Calculated properties

Compound & Space group & System & Theory & Remark & Result \\
\hline
Pt-Cu-Zn compound PtCu3Zn & No. 12 & (100) slab, film 8.2 angstroms in thickness & PBEsol & - & electron work function 4.41 eV \\
SrRh2SiGe & I4mm & - & LDA & - & density of states N(E) averaged over approximately EF ± 0.4 eV 0.363 states/eV per atom \\
ZnIn2S2Se2 & No. 1 & As_{S} (site 2 of 2), sublattice concentration 1/10 & r²SCAN+D3(BJ)-ATM & doubtful: it includes the strain energy of another functional's geometry & ΔE_sub 2.08 eV \\
Cu-Co-Pt compound Cu3Co2Pt4 & No. 12 & - & r2SCAN & - & density of states N(E) averaged over approximately EF ± 0.4 eV 0.578 states/eV per atom; spin polarization ratio near the Fermi energy -39.23 %; largest single-site spin moment (m_max) 2.165 μB \\
V3Mn2ReCo3Pt3 & P-1 & - & r2SCAN & doubtful & density 12.49 g/cm^3; mean nearest-neighbour distance 2.624 angstrom; a 5.320 angstrom; lattice constant b 5.324 angstrom; lattice parameter c 6.540 angstrom; mean bond length at the Mn site for 12-fold coordination 2.671 angstrom \\
A15 Nb3Ge & - & Ni_{Nb}, sublattice concentration 1/24 & HISS & - & density of states N(E) averaged over approximately EF ± 0.4 eV 0.652 states/eV per atom \\
TaMo3Rh2Co2 & Fmm2 & - & PET-OMat-S (machine-learned potential) & - & shear sound speed (polycrystalline) 2.783 km/s; θD^el 384.1 K \\
Cr2AlC & R-3m & (11-20) surface, 7.0 Å film & PET-OMat-S (machine-learned potential) & - & surface energy σ 2.50 J m-2 \\